compound & space group & system & method & remark & isotropic part of the ¹⁷O hyperfine tensor [MHz] & anisotropic part b of the ¹⁷O hyperfine interaction (A∥ = a$_{iso}$ + 2b) [MHz] \\
\hline
quartz (SiO$_2$) & P3$_2$21, trigonal & iridium at an interstitial site, charge +1, spin 1, about C2 symmetry, nucleus: O with 2 Si at 1.61 Å, 3.45 Å from the atom with the most spin, mean of 2 alike & r2SCAN on HSE06 geometries & in a test radical the isotropic part was over 25% off the all-electron value & -1.32 & -0.60 \\